Crystal, Space group, experimental value, Method, Result
delafossite copper scandium oxide, "R-3m, #166", -, Boltzmann equation in r2SCAN, "r2SCAN BTE coherent share of κ_lat at 300 K 0.67 %; κph anisotropy ratio (max/min, 300 K, r2SCAN-BTE) 1.50; lattice thermal conductivity along the least conductive direction at 300 K (BTE, r2SCAN) 19.24 W/m·K; average phonon linewidth-to-frequency ratio at 300 K from the Boltzmann transport equation with r2SCAN 1.62 %; orientationally averaged κ_lat at 300 K from r2SCAN 22.4 W/m·K"
Bi4Te5S, Cm, -, Boltzmann equation in r2SCAN+rVV10, "r2SCAN BTE coherent share of κ_lat at 300 K 11.71 %; κph anisotropy ratio (max/min, 300 K, r2SCAN-BTE) 3.18; vdW-corrected r2SCAN phonon thermal conductivity κph in the direction of poorest heat conduction at 300 K 0.444 W/m·K; r2SCAN+vdW average phonon linewidth-to-frequency ratio at 300 K 3.5 %; mean κ_lat at T = 300 K obtained by solving the phonon Boltzmann equation with r2SCAN force constants 1.07 W/m·K"
pyrochlore yttrium pyrogermanate, -, -, Boltzmann equation in r2SCAN, "r2SCAN BTE coherent share of κ_lat at 300 K 7.67 %; κph anisotropy ratio (max/min, 300 K, r2SCAN-BTE) 1.00; lattice thermal conductivity along the least conductive direction at 300 K (BTE, r2SCAN) 7.61 W/m·K; average phonon linewidth-to-frequency ratio at 300 K from the Boltzmann transport equation with r2SCAN 2.30 %; orientationally averaged κ_lat at 300 K from r2SCAN 7.6 W/m·K"
ScCuBaS3, "Cmcm, #63", -, Boltzmann equation in r2SCAN, "r2SCAN BTE coherent share of κ_lat at 300 K 5.78 %; κph anisotropy ratio (max/min, 300 K, r2SCAN-BTE) 1.81; lattice thermal conductivity along the least conductive direction at 300 K (BTE, r2SCAN) 2.38 W/m·K; average phonon linewidth-to-frequency ratio at 300 K from the Boltzmann transport equation with r2SCAN 2.18 %; mean κ_lat at T = 300 K obtained by solving the phonon Boltzmann equation with r2SCAN force constants 3.16 W/m·K"
K2PbO3 (potassium plumbate), "P6_3/mcm, #193", -, Boltzmann equation in r2SCAN, "r2SCAN BTE coherent share of κ_lat at 300 K 8.63 %; κph anisotropy ratio (max/min, 300 K, r2SCAN-BTE) 1.70; lattice thermal conductivity along the least conductive direction at 300 K (BTE, r2SCAN) 2.50 W/m·K; average phonon linewidth-to-frequency ratio at 300 K from the Boltzmann transport equation with r2SCAN 2.61 %; orientationally averaged κ_lat at 300 K from r2SCAN 3.67 W/m·K"
GaCu2BS4, "I-4, #82", -, Boltzmann equation in r2SCAN, "r2SCAN BTE coherent share of κ_lat at 300 K 2.00 %; κph anisotropy ratio (max/min, 300 K, r2SCAN-BTE) 1.06; lattice thermal conductivity along the least conductive direction at 300 K (BTE, r2SCAN) 6.73 W/m·K; average phonon linewidth-to-frequency ratio at 300 K from the Boltzmann transport equation with r2SCAN 1.90 %; orientationally averaged κ_lat at 300 K from r2SCAN 6.9 W/m·K"
PtTh6C4, "Cmcm, #63", -, Boltzmann equation in r2SCAN+rVV10, r2SCAN BTE coherent share of κ_lat at 300 K 8.18 %; average phonon linewidth-to-frequency ratio at 300 K from the Boltzmann transport equation with r2SCAN 2.21 %
Al3GaN4, "Pm, #6", -, Boltzmann equation in r2SCAN, "r2SCAN BTE coherent share of κ_lat at 300 K 0.00 %; κph anisotropy ratio (max/min, 300 K, r2SCAN-BTE) 1.42; lattice thermal conductivity along the least conductive direction at 300 K (BTE, r2SCAN) 123.05 W/m·K; average phonon linewidth-to-frequency ratio at 300 K from the Boltzmann transport equation with r2SCAN 0.20 %; orientationally averaged κ_lat at 300 K from r2SCAN 142.88 W/m·K"
Y4SeS5, C2/m, -, Boltzmann equation in r2SCAN, "r2SCAN BTE coherent share of κ_lat at 300 K 3.00 %; κph anisotropy ratio (max/min, 300 K, r2SCAN-BTE) 4.45; lattice thermal conductivity along the least conductive direction at 300 K (BTE, r2SCAN) 1.49 W/m·K; average phonon linewidth-to-frequency ratio at 300 K from the Boltzmann transport equation with r2SCAN 1.30 %; orientationally averaged κ_lat at 300 K from r2SCAN 3.87 W/m·K"
GaMg2CuSe4, "I-42m, #121", -, Boltzmann equation in r2SCAN+rVV10, "r2SCAN BTE coherent share of κ_lat at 300 K 1.86 %; κph anisotropy ratio (max/min, 300 K, r2SCAN-BTE) 1.12; lattice thermal conductivity along the least conductive direction at 300 K (BTE, r2SCAN) 5.58 W/m·K; average phonon linewidth-to-frequency ratio at 300 K from the Boltzmann transport equation with r2SCAN 1.39 %; mean κ_lat at T = 300 K obtained by solving the phonon Boltzmann equation with r2SCAN force constants 6.01 W/m·K; mean phonon thermal conductivity κph at 300 K and 20 nm grain size calculated using r2SCAN with van der Waals corrections 1.75 W/m·K"
BaTi4O9 (barium tetratitanate), "Pmmn, #59", "thermal conductivity 0.02 W/(cm K) (ceramic, 298 K)", Boltzmann equation in r2SCAN, "r2SCAN BTE coherent share of κ_lat at 300 K 29.36 %; κph anisotropy ratio (max/min, 300 K, r2SCAN-BTE) 2.17; lattice thermal conductivity along the least conductive direction at 300 K (BTE, r2SCAN) 1.62 W/m·K; average phonon linewidth-to-frequency ratio at 300 K from the Boltzmann transport equation with r2SCAN 4.16 %; orientationally averaged κ_lat at 300 K from r2SCAN 2.36 W/m·K"
GaMg2CuS4, "I-42m, #121", -, Boltzmann equation in r2SCAN, "r2SCAN BTE coherent share of κ_lat at 300 K 2.72 %; κph anisotropy ratio (max/min, 300 K, r2SCAN-BTE) 1.16; lattice thermal conductivity along the least conductive direction at 300 K (BTE, r2SCAN) 5.88 W/m·K; average phonon linewidth-to-frequency ratio at 300 K from the Boltzmann transport equation with r2SCAN 2.31 %; orientationally averaged κ_lat at 300 K from r2SCAN 6.5 W/m·K"
kesterite ZnAg2GeS4, -, -, Boltzmann equation in r2SCAN, "r2SCAN BTE coherent share of κ_lat at 300 K 16.10 %; κph anisotropy ratio (max/min, 300 K, r2SCAN-BTE) 1.22; lattice thermal conductivity along the least conductive direction at 300 K (BTE, r2SCAN) 0.66 W/m·K; average phonon linewidth-to-frequency ratio at 300 K from the Boltzmann transport equation with r2SCAN 4.18 %; mean κ_lat at T = 300 K obtained by solving the phonon Boltzmann equation with r2SCAN force constants 0.76 W/m·K"
GaAl3P4, P-43m, -, Boltzmann equation in r2SCAN, "r2SCAN BTE coherent share of κ_lat at 300 K 0.60 %; κph anisotropy ratio (max/min, 300 K, r2SCAN-BTE) 1.00; lattice thermal conductivity along the least conductive direction at 300 K (BTE, r2SCAN) 48.99 W/m·K; average phonon linewidth-to-frequency ratio at 300 K from the Boltzmann transport equation with r2SCAN 0.36 %; orientationally averaged κ_lat at 300 K from r2SCAN 49.0 W/m·K"
Be2Sn2AsP3, C2, -, Boltzmann equation in r2SCAN+rVV10, "r2SCAN BTE coherent share of κ_lat at 300 K 0.00 %; κph anisotropy ratio (max/min, 300 K, r2SCAN-BTE) 1.12; lattice thermal conductivity along the least conductive direction at 300 K (BTE, r2SCAN) 27.15 W/m·K; average phonon linewidth-to-frequency ratio at 300 K from the Boltzmann transport equation with r2SCAN 0.40 %; average lattice thermal conductivity at 300 K (r2SCAN+rVV10) 28.41 W/m·K"
luzonite-type GaIn3As4, "P-43m, #215", "Ga0.25In0.75As (alloy, F-43m): thermal conductivity 0.08 W/(cm K) (polycrystal, 300 K)", Boltzmann equation in r2SCAN+rVV10, "r2SCAN BTE coherent share of κ_lat at 300 K 0.90 %; κph anisotropy ratio (max/min, 300 K, r2SCAN-BTE) 1.00; lattice thermal conductivity along the least conductive direction at 300 K (BTE, r2SCAN) 18.07 W/m·K; average phonon linewidth-to-frequency ratio at 300 K from the Boltzmann transport equation with r2SCAN 1.00 %; average lattice thermal conductivity at 300 K (r2SCAN+rVV10) 18.1 W/m·K"
ZnBe3Te4, P-43m, -, Boltzmann equation in r2SCAN, "r2SCAN BTE coherent share of κ_lat at 300 K 0.72 %; κph anisotropy ratio (max/min, 300 K, r2SCAN-BTE) 1.00; lattice thermal conductivity along the least conductive direction at 300 K (BTE, r2SCAN) 24.18 W/m·K; average phonon linewidth-to-frequency ratio at 300 K from the Boltzmann transport equation with r2SCAN 0.46 %; orientationally averaged κ_lat at 300 K from r2SCAN 24.2 W/m·K"
CdBeSe2, I-42d, -, Boltzmann equation in r2SCAN, "r2SCAN BTE coherent share of κ_lat at 300 K 1.55 %; κph anisotropy ratio (max/min, 300 K, r2SCAN-BTE) 1.21; lattice thermal conductivity along the least conductive direction at 300 K (BTE, r2SCAN) 6.29 W/m·K; average phonon linewidth-to-frequency ratio at 300 K from the Boltzmann transport equation with r2SCAN 0.92 %; mean κ_lat at T = 300 K obtained by solving the phonon Boltzmann equation with r2SCAN force constants 7.18 W/m·K"
2H delafossite silver cobalt oxide, -, -, Boltzmann equation in r2SCAN, "r2SCAN BTE coherent share of κ_lat at 300 K 0.14 %; κph anisotropy ratio (max/min, 300 K, r2SCAN-BTE) 2.44; lattice thermal conductivity along the least conductive direction at 300 K (BTE, r2SCAN) 38.09 W/m·K; average phonon linewidth-to-frequency ratio at 300 K from the Boltzmann transport equation with r2SCAN 0.43 %; orientationally averaged κ_lat at 300 K from r2SCAN 74.8 W/m·K"
CuPt-ordered Ga2AsP, -, "GaP0.5As0.5 (alloy, F-43m): thermal conductivity 0.14 W/(cm K) (polycrystal, 273 K, Te-, Se- or Si-doped, n = 2-4e18 cm-3)", Boltzmann equation in r2SCAN, "r2SCAN BTE coherent share of κ_lat at 300 K 0.22 %; κph anisotropy ratio (max/min, 300 K, r2SCAN-BTE) 1.10; lattice thermal conductivity along the least conductive direction at 300 K (BTE, r2SCAN) 39.36 W/m·K; average phonon linewidth-to-frequency ratio at 300 K from the Boltzmann transport equation with r2SCAN 0.56 %; orientationally averaged κ_lat at 300 K from r2SCAN 42.0 W/m·K"
RbZn4P3, P4/mmm, -, Boltzmann equation in r2SCAN+rVV10, "r2SCAN BTE coherent share of κ_lat at 300 K 6.84 %; κph anisotropy ratio (max/min, 300 K, r2SCAN-BTE) 2.77; lattice thermal conductivity along the least conductive direction at 300 K (BTE, r2SCAN) 1.11 W/m·K; average phonon linewidth-to-frequency ratio at 300 K from the Boltzmann transport equation with r2SCAN 4.42 %; mean κ_lat at T = 300 K obtained by solving the phonon Boltzmann equation with r2SCAN force constants 2.43 W/m·K"
CdInPS, R3m, -, Boltzmann equation in r2SCAN, "r2SCAN BTE coherent share of κ_lat at 300 K 0.31 %; κph anisotropy ratio (max/min, 300 K, r2SCAN-BTE) 1.09; lattice thermal conductivity along the least conductive direction at 300 K (BTE, r2SCAN) 17.53 W/m·K; average phonon linewidth-to-frequency ratio at 300 K from the Boltzmann transport equation with r2SCAN 0.62 %; mean κ_lat at T = 300 K obtained by solving the phonon Boltzmann equation with r2SCAN force constants 18.62 W/m·K"
Cd3Mg2Se5, "I-4m2, #119", -, Boltzmann equation in r2SCAN+rVV10, "r2SCAN BTE coherent share of κ_lat at 300 K 2.24 %; κph anisotropy ratio (max/min, 300 K, r2SCAN-BTE) 1.36; lattice thermal conductivity along the least conductive direction at 300 K (BTE, r2SCAN) 3.84 W/m·K; average phonon linewidth-to-frequency ratio at 300 K from the Boltzmann transport equation with r2SCAN 1.54 %; mean κ_lat at T = 300 K obtained by solving the phonon Boltzmann equation with r2SCAN force constants 4.76 W/m·K; mean phonon thermal conductivity κph at 300 K and 20 nm grain size calculated using r2SCAN with van der Waals corrections 1.52 W/m·K"
GeTe (germanium telluride), "Cmcm, #63", -, Boltzmann equation in r2SCAN+D4, r2SCAN BTE coherent share of κ_lat at 300 K 1.01 %; average phonon linewidth-to-frequency ratio at 300 K from the Boltzmann transport equation with r2SCAN 1.60 %
FeY2SbO7, "Imma, #74", -, Boltzmann equation in r2SCAN, r2SCAN BTE coherent share of κ_lat at 300 K 30.08 %; average phonon linewidth-to-frequency ratio at 300 K from the Boltzmann transport equation with r2SCAN 6.78 %
wurtzite aluminum nitride, -, "thermal conductivity 180 W/(m K) (ceramic, sintered)", Boltzmann equation in r2SCAN, "r2SCAN BTE coherent share of κ_lat at 300 K 0.03 %; κph anisotropy ratio (max/min, 300 K, r2SCAN-BTE) 1.12; lattice thermal conductivity along the least conductive direction at 300 K (BTE, r2SCAN) 311.78 W/m·K; average phonon linewidth-to-frequency ratio at 300 K from the Boltzmann transport equation with r2SCAN 0.19 %; orientationally averaged κ_lat at 300 K from r2SCAN 336.99 W/m·K"
Be4Te3Se, "P-4m2, #115", -, Boltzmann equation in r2SCAN, "r2SCAN BTE coherent share of κ_lat at 300 K 0.23 %; κph anisotropy ratio (max/min, 300 K, r2SCAN-BTE) 1.46; lattice thermal conductivity along the least conductive direction at 300 K (BTE, r2SCAN) 30.41 W/m·K; average phonon linewidth-to-frequency ratio at 300 K from the Boltzmann transport equation with r2SCAN 0.36 %; orientationally averaged κ_lat at 300 K from r2SCAN 39.7 W/m·K"
Ca2La2MgTi3O12, P1, -, Boltzmann equation in r2SCAN, "r2SCAN BTE coherent share of κ_lat at 300 K 37.21 %; κph anisotropy ratio (max/min, 300 K, r2SCAN-BTE) 1.18; lattice thermal conductivity along the least conductive direction at 300 K (BTE, r2SCAN) 2.31 W/m·K; average phonon linewidth-to-frequency ratio at 300 K from the Boltzmann transport equation with r2SCAN 3.94 %; orientationally averaged κ_lat at 300 K from r2SCAN 2.48 W/m·K"
Bi2CaTe4, "R-3m, #166", -, Boltzmann equation in r2SCAN+rVV10, "r2SCAN BTE coherent share of κ_lat at 300 K 4.49 %; κph anisotropy ratio (max/min, 300 K, r2SCAN-BTE) 3.24; lattice thermal conductivity along the least conductive direction at 300 K (BTE, r2SCAN) 0.84 W/m·K; average phonon linewidth-to-frequency ratio at 300 K from the Boltzmann transport equation with r2SCAN 1.63 %; mean κ_lat at T = 300 K obtained by solving the phonon Boltzmann equation with r2SCAN force constants 2.10 W/m·K"
Ca3SrO4, "Pm-3m, #221", -, Boltzmann equation in r2SCAN, "r2SCAN BTE coherent share of κ_lat at 300 K 3.28 %; κph anisotropy ratio (max/min, 300 K, r2SCAN-BTE) 1.00; lattice thermal conductivity along the least conductive direction at 300 K (r2SCAN) 10.97 W/m·K; average phonon linewidth-to-frequency ratio at 300 K from the Boltzmann transport equation with r2SCAN 2.91 %; mean κ_lat at T = 300 K obtained by solving the phonon Boltzmann equation with r2SCAN force constants 10.97 W/m·K"
BeZn3O4, "I-42m, #121", -, Boltzmann equation in r2SCAN, "r2SCAN BTE coherent share of κ_lat at 300 K 1.00 %; κph anisotropy ratio (max/min, 300 K, r2SCAN-BTE) 1.10; lattice thermal conductivity along the least conductive direction at 300 K (BTE, r2SCAN) 21.60 W/m·K; average phonon linewidth-to-frequency ratio at 300 K from the Boltzmann transport equation with r2SCAN 0.90 %; mean κ_lat at T = 300 K obtained by solving the phonon Boltzmann equation with r2SCAN force constants 23.06 W/m·K; direction-averaged κL (r2SCAN, 300 K, 20 nm grains) 5.39 W/m·K"
InZn2AgTe4, "I-42m, #121", -, Boltzmann equation in r2SCAN, "r2SCAN BTE coherent share of κ_lat at 300 K 2.00 %; κph anisotropy ratio (max/min, 300 K, r2SCAN-BTE) 1.07; lattice thermal conductivity along the least conductive direction at 300 K (BTE, r2SCAN) 3.58 W/m·K; average phonon linewidth-to-frequency ratio at 300 K from the Boltzmann transport equation with r2SCAN 1.70 %; orientationally averaged κ_lat at 300 K from r2SCAN 3.8 W/m·K"